Computed values

r²SCAN with half a core hole run on a-InGaZnO₄ cooled at a rate of 3 × 10¹² K/s, O atom (of a hydroxyl; neighbours Zn at 2.01 Å (which has 4 O), In at 2.28 Å (6 O), In at 2.30 Å (5 O); H at 0.987 Å; 0.99 Å from the defect) at interstitial H (charge +1; as a hydroxyl; nearest metals Zn at 2.4 Å, In at 2.6 Å, In at 2.7 Å, Zn at 2.9 Å and Zn at 3.0 Å), 1 eV broadening, energy scale calibrated to ZnO's measured peak (remark: such values missed their lab check; a learned potential made the glass) finished: photon energy at which the O K-edge absorption cross section first reaches 0.25 Mb = 533.31 eV, center of gravity of the O K-edge absorption from 528 to 548 eV = 539.82 eV, location of the 1st of 3 maxima in the O K-edge absorption cross-section = 534.9 eV, O K-edge absorption peak energy (2nd of 3 peaks) = 539.6 eV, photon energy at the 3rd of 3 O K-edge absorption maxima = 545.1 eV
LAK with a full core hole on r²SCAN geometries run on amorphous InGaZnO_x (In/Ga/Zn molar ratio 2/1/1), O atom (neighbours Ga at 1.92 Å (which has 4 O), In at 2.11 Å (5 O), In at 2.17 Å (5 O), In at 2.27 Å (6 O)), defect-free, quenched sample 5, 1 eV broadening, energy scale calibrated to ZnO's measured peak (remark: such values missed their lab check; a learned potential made the glass) finished: photon energy at which the O K-edge absorption cross section first reaches 0.25 Mb = 531.95 eV, center of gravity of the O K-edge absorption from 528 to 548 eV = 538.45 eV, location of the 1st of 2 maxima in the O K-edge absorption cross-section = 533.8 eV, O K-edge absorption peak energy (2nd of 2 peaks) = 538.6 eV
r²SCAN with half a core hole run on amorphous In-Ga-Zn oxide (In:Ga:Zn = 1:3:2), O atom (neighbours Ga at 1.84 Å (which has 4 O), Ga at 1.88 Å (4 O), Ga at 1.98 Å (5 O), In at 2.53 Å (6 O); 2.4 Å from the defect) at an O vacancy (charge +2; the missing O was bonded to 1 In, 2 Ga and 1 Zn; nearest metals In at 2.1 Å, Zn at 2.3 Å, Ga at 2.4 Å, Ga at 2.4 Å and In at 2.8 Å), 1 eV broadening, energy scale calibrated to ZnO's measured peak (remark: such values missed their lab check; a learned potential made the glass) finished: photon energy at which the O K-edge absorption cross section first reaches 0.25 Mb = 533.27 eV, center of gravity of the O K-edge absorption from 528 to 548 eV = 539.46 eV, location of the 1st of 3 maxima in the O K-edge absorption cross-section = 535.2 eV, O K-edge absorption peak energy (2nd of 3 peaks) = 538.2 eV, photon energy at the 3rd of 3 O K-edge absorption maxima = 542.8 eV
r²SCAN with a full core hole run on a-InZnO (In:Zn = 5:1), O atom (neighbours In at 2.14 Å (which has 6 O), In at 2.14 Å (5 O), Zn at 2.15 Å (5 O), In at 2.25 Å (6 O)), defect-free, quenched sample 6, 1 eV broadening, energy scale calibrated to ZnO's measured peak (remark: such values missed their lab check; a learned potential made the glass) finished: photon energy at which the O K-edge absorption cross section first reaches 0.25 Mb = 531.48 eV, center of gravity of the O K-edge absorption from 528 to 548 eV = 538.28 eV, location of the 1st of 3 maxima in the O K-edge absorption cross-section = 533.2 eV, O K-edge absorption peak energy (2nd of 3 peaks) = 539.2 eV, photon energy at the 3rd of 3 O K-edge absorption maxima = 546.5 eV
r²SCAN with half a core hole run on a-InZnO (In:Zn = 1:2), O atom (neighbours In at 2.09 Å (which has 5 O), In at 2.22 Å (6 O), In at 2.29 Å (6 O), In at 2.31 Å (6 O)), defect-free, quenched sample 6, 1 eV broadening, energy scale calibrated to ZnO's measured peak (remark: such values missed their lab check; a learned potential made the glass) finished: photon energy at which the O K-edge absorption cross section first reaches 0.25 Mb = 531.08 eV, center of gravity of the O K-edge absorption from 528 to 548 eV = 538.14 eV, location of the 1st of 2 maxima in the O K-edge absorption cross-section = 533.5 eV, O K-edge absorption peak energy (2nd of 2 peaks) = 538.5 eV
r²SCAN with half a core hole run on a-GaZnO (Ga:Zn = 1:1), O atom (neighbours Ga at 1.78 Å (which has 4 O), Ga at 1.78 Å (4 O)), defect-free, quenched sample 1, 1 eV broadening, energy scale calibrated to ZnO's measured peak (remark: such values missed their lab check; a learned potential made the glass) finished: photon energy at which the O K-edge absorption cross section first reaches 0.25 Mb = 531.89 eV, center of gravity of the O K-edge absorption from 528 to 548 eV = 538.69 eV, location of the 1st of 2 maxima in the O K-edge absorption cross-section = 534.6 eV, O K-edge absorption peak energy (2nd of 2 peaks) = 536.5 eV
r²SCAN with half a core hole run on a-InGaO (In:Ga = 1:2), O atom (neighbours Ga at 1.81 Å (which has 4 O), Ga at 1.95 Å (5 O), In at 2.22 Å (6 O); 2.66 Å from the defect) at an O vacancy (charge 0; the missing O was bonded to 1 In and 3 Ga; nearest metals Ga at 1.6 Å, Ga at 1.7 Å, Ga at 2.3 Å, In at 2.7 Å and Ga at 3.2 Å), 1 eV broadening, energy scale calibrated to ZnO's measured peak (remark: such values missed their lab check; a learned potential made the glass) finished: photon energy at which the O K-edge absorption cross section first reaches 0.25 Mb = 531.87 eV, center of gravity of the O K-edge absorption from 528 to 548 eV = 538.85 eV, location of the 1st of 4 maxima in the O K-edge absorption cross-section = 533.2 eV, O K-edge absorption peak energy (2nd of 4 peaks) = 536.6 eV, photon energy at the 3rd of 4 O K-edge absorption maxima = 538.8 eV, location of the 4th of 4 maxima in the O K-edge absorption cross-section = 543.1 eV
r²SCAN with half a core hole run on a-InZnO (In:Zn = 2:1), mean spectrum of 8 random O atoms, defect-free, quenched sample 1, 1 eV broadening, energy scale calibrated to ZnO's measured peak (remark: such values missed their lab check; a learned potential made the glass) finished: photon energy at which the O K-edge absorption cross section first reaches 0.25 Mb = 531.31 eV, center of gravity of the O K-edge absorption from 528 to 548 eV = 538.48 eV, location of the 1st of 2 maxima in the O K-edge absorption cross-section = 534.4 eV, O K-edge absorption peak energy (2nd of 2 peaks) = 537.0 eV
LAK with a full core hole on r²SCAN geometries run on amorphous InGaZnO_x (In/Ga/Zn molar ratio 2/3/1), O atom (of a hydroxyl; neighbours Ga at 1.89 Å (which has 4 O), Ga at 2.11 Å (5 O); H at 0.971 Å; 0.97 Å from the defect) at interstitial H (charge +1; as a hydroxyl; nearest metals Ga at 2.4 Å, Ga at 2.5 Å, Ga at 3.2 Å, Ga at 3.2 Å and In at 3.5 Å), 1 eV broadening, energy scale calibrated to ZnO's measured peak (remark: such values missed their lab check; a learned potential made the glass; includes a lasting rearrangement of the glass) finished: photon energy at which the O K-edge absorption cross section first reaches 0.25 Mb = 533.86 eV, center of gravity of the O K-edge absorption from 528 to 548 eV = 539.19 eV, location of the 1st of 2 maxima in the O K-edge absorption cross-section = 536.4 eV, O K-edge absorption peak energy (2nd of 2 peaks) = 543.5 eV
r²SCAN with a full core hole run on amorphous InGaZnO_x (In/Ga/Zn molar ratio 3/2/1), O atom (of a hydroxyl; neighbours Zn at 2.03 Å (which has 3 O), In at 2.23 Å (6 O); H at 0.985 Å; 0.98 Å from the defect) at interstitial H (charge +1; as a hydroxyl; nearest metals Zn at 2.4 Å, In at 2.6 Å, Zn at 2.8 Å, Ga at 3.2 Å and Ga at 3.4 Å), 1 eV broadening, energy scale calibrated to ZnO's measured peak (remark: such values missed their lab check; a learned potential made the glass) finished: photon energy at which the O K-edge absorption cross section first reaches 0.25 Mb = 532.93 eV, center of gravity of the O K-edge absorption from 528 to 548 eV = 539.08 eV, location of the 1st of 4 maxima in the O K-edge absorption cross-section = 534.6 eV, O K-edge absorption peak energy (2nd of 4 peaks) = 536.3 eV, photon energy at the 3rd of 4 O K-edge absorption maxima = 538.6 eV, location of the 4th of 4 maxima in the O K-edge absorption cross-section = 545.2 eV
LAK with a full core hole on r²SCAN geometries run on amorphous InGaZnO_x (In/Ga/Zn molar ratio 2/1/3), O atom (neighbours Zn at 1.91 Å (which has 4 O), Zn at 1.91 Å (4 O), In at 2.02 Å (5 O)), defect-free, quenched sample 5, 1 eV broadening, energy scale calibrated to ZnO's measured peak (remark: such values missed their lab check; a learned potential made the glass) finished: photon energy at which the O K-edge absorption cross section first reaches 0.25 Mb = 531.49 eV, center of gravity of the O K-edge absorption from 528 to 548 eV = 538.28 eV, location of the 1st of 3 maxima in the O K-edge absorption cross-section = 533.9 eV, O K-edge absorption peak energy (2nd of 3 peaks) = 536.1 eV, photon energy at the 3rd of 3 O K-edge absorption maxima = 542.2 eV
LAK with a full core hole on r²SCAN geometries run on a-GaZnO (Ga:Zn = 5:1), O atom (of those within 4 Å) whose 1s level changes most at an O vacancy (charge +2) (remark: such values missed their lab check; a learned potential made the glass; some sites include a lasting rearrangement of the glass) finished: mean O K-edge absorption onset over 35 sites (cross-section threshold 0.25 Mb, 1 eV broadening, calibrated to the measured ZnO peak) = 532.55 eV, O K-edge onset (σ = 0.25 Mb, 1 eV broadening, calibrated to expt. ZnO peak, min. of 35 sites) = 531.34 eV, O K-edge onset (σ = 0.25 Mb, 1 eV broadening, calibrated to expt. ZnO peak, max. of 35 sites) = 533.53 eV, O K-edge NEXAFS onset scatter (1σ, N = 35 sites) = 0.46 eV, O K-edge absorption onset averaged over the 6 sites bonded to 2 Ga and 1 Zn (0.25 Mb threshold, 1 eV broadening, calibrated to the measured ZnO peak) = 532.46 eV, onset energy E_onset of the O K absorption edge at 0.25 Mb (average of the 20 sites with a first coordination shell of 3 Ga, 1 eV broadening, calibrated against the measured ZnO peak) = 532.67 eV